KCuO₂(010)/SrS(100) junction by r2SCAN+rVV10 => work per unit area to separate the interface into two free surfaces 0.295 J/m2, minimum atom–atom distance between film and substrate 2.90 angstrom, dipole potential step across the interface -1.36 eV
Sn(110)/CuInS₂(101) junction by r2SCAN+rVV10 (remark: this method failed a lab check: work of separation) => work per unit area to separate the interface into two free surfaces 0.752 J/m2
Ta(110)/Ta₂O₅(100) junction by r2SCAN+rVV10 (remark: this method failed a lab check: work of separation) => work per unit area to separate the interface into two free surfaces 2.49 J/m2
Pt(111)/LiC(101) junction by r2SCAN+rVV10 (remark: this method failed a lab check: work of separation) => work per unit area to separate the interface into two free surfaces 1.40 J/m2
I41/amd TbPO4(100) on Fm-3m ThO2(111) by r2SCAN+rVV10 => work per unit area to separate the interface into two free surfaces 0.883 J/m2, minimum atom–atom distance between film and substrate 2.31 angstrom, dipole potential step across the interface 1.31 eV
HfGeO₄(112)/LuVO₄(100) junction by r2SCAN+rVV10 => work per unit area to separate the interface into two free surfaces 1.75 J/m2, minimum atom–atom distance between film and substrate 1.80 angstrom, dipole potential step across the interface 0.824 eV
Ru₇B₃(0001)/CaF₂(111) junction by r2SCAN+rVV10 (remark: this method failed a lab check: work of separation) => work per unit area to separate the interface into two free surfaces 1.09 J/m2
BaB₂Se₆(001)/GaAs(110) junction by r2SCAN+rVV10 => work per unit area to separate the interface into two free surfaces 0.345 J/m2, minimum atom–atom distance between film and substrate 2.35 angstrom, dipole potential step across the interface 0.863 eV
Pt₂B(0001)/MgO(100) junction, coincidence cell 2 by r2SCAN+rVV10 (remark: this method failed a lab check: work of separation) => work per unit area to separate the interface into two free surfaces 0.878 J/m2
TaN(10-10) [P-6m2]/InP(110) junction by r2SCAN+rVV10 (remark: this method failed a lab check: work of separation) => work per unit area to separate the interface into two free surfaces 0.530 J/m2
RuB₂(110)/Ti₂AlC(0001) junction by r2SCAN+rVV10 => work per unit area to separate the interface into two free surfaces 5.50 J/m2, minimum atom–atom distance between film and substrate 2.24 angstrom, contact potential difference 0.648 eV
KNdTe₂(10-14)/Ba₃As₁₄(010) junction by r2SCAN+rVV10 => work per unit area to separate the interface into two free surfaces 0.412 J/m2, minimum atom–atom distance between film and substrate 2.89 angstrom, dipole potential step across the interface -0.471 eV
PdGa(110)/Cr₂AlC(0001) junction by r2SCAN+rVV10 => work per unit area to separate the interface into two free surfaces 3.70 J/m2, minimum atom–atom distance between film and substrate 2.42 angstrom, contact potential difference -0.302 eV
F-43m ZnSe(110) on P-4m2 AlInP2(100) [zincblende (110)] by r2SCAN+rVV10 => work per unit area to separate the interface into two free surfaces 1.65 J/m2, minimum atom–atom distance between film and substrate 2.32 angstrom, dipole potential step across the interface -0.147 eV
Ta(100)/CaPtF₆(11-20) junction by r2SCAN+rVV10 (remark: this method failed a lab check: work of separation) => work per unit area to separate the interface into two free surfaces 5.31 J/m2
Na(110)/CoSi(110) junction by r2SCAN+rVV10 => work per unit area to separate the interface into two free surfaces 1.54 J/m2, minimum atom–atom distance between film and substrate 2.79 angstrom, contact potential difference -2.16 eV